Computed values

At the GW (G₀W₀@LDA) level, HfSnS4 (space group P-3m1) shows a computed minimum direct band gap of 2.544 eV.
According to LDA+U, Ruddlesden-Popper Sr2TiO4 (space group I4/mmm) has a computed minimum direct band gap of 2.684 eV.
At the HSE06@PBE level, LiBiTeO6 (space group Imma) shows a computed minimum direct band gap of 1.710 eV.
In the lab, unstrained ZnSe (wurtzite, P63mc) shows a band gap of 2.8 eV (300 K, direct). According to HSE06@PBE, hexagonal ZnSe (+1.5% (0001) biaxial strain, out-of-plane dimension fixed) has a computed minimum direct band gap of 2.299 eV.
According to r2SCAN+D4, Al3InAs4 (space group P-43m) (on the lattice of InGa3As4) has a computed minimum direct band gap of 1.912 eV.
According to r2SCAN+D3(BJ), BiSb3Se3Te3 (space group R3m) (-2.25% (001) biaxial strain, out-of-plane dimension fixed) (remark: doubtful: the gap is so narrow that the bands may be crossed or inverted) has a computed minimum direct band gap of 0.141 eV.
At the rev-vdW-DF2 level, ZrGe4SiN8 (space group C2/m) shows a computed minimum direct band gap of 0.635 eV.
At the DFT-PBE level, ordered In1.5Ga0.5O3 (space group R3) shows a computed minimum direct band gap of 1.458 eV.
At the HSE06@PBE level, Ge2SiN4 (space group P2_1/m) (+0.8% (001) biaxial strain) shows a computed minimum direct band gap of 4.612 eV.
In experiments on AlF3 (R-3c), the band gap is 11.0 eV (approximate value). At the r2SCAN+D3(BJ) level, ReO3-type AlF3 shows a computed minimum direct band gap of 9.414 eV.
At the GW (G₀W₀@PBE) level, ordered WS0.75Se1.25 (space group Pm) (+1.2% shear, axes [010] and [001]) shows a computed minimum direct band gap of 1.496 eV.
At the LDA (VWN) level, ordered SrZr0.5Ti0.5O3 (space group I4/m) shows a computed minimum direct band gap of 2.547 eV.
At the PBE0@PBE level, Tl2CdSnTe4 (space group I-42m) (+1.5% uniaxial strain along [110]) shows a computed minimum direct band gap of 1.698 eV.
At the DFT-HSE06 level, Cd2Zn2S3Se (space group Pm) shows a computed minimum direct band gap of 1.950 eV.
According to HSE06@PBE, ordered MgHf0.5Zr0.5O3 (space group P4/mmm) has a computed minimum direct band gap of 2.622 eV.
At the PBE0@PBE level, In2GaP3 (space group Imm2) (+6.75% shear, axes [010] and [001]) shows a computed minimum direct band gap of 1.956 eV.